When LiYbF4 (I41/a) is calculated with r²SCAN, the average Bader volume of Li is 3.0 Å³, the average Bader volume of Yb is 11.4 Å³ and the average Bader volume of F is 13.7 Å³.